Calculated properties

| compound | case | theory | remark | electron affinity [eV] | measured |
|---|---|---|---|---|---|
| TiO2(B) | (100)-oriented surface, 17.3 Å thin film | HSE06 | - | 4.1 | TiO2 (phase not stated): electron affinity 3.9 eV |
| Mo4SeS3Te4 | free-standing 2D crystal | PBEsol | doubtful | 4.6 | - |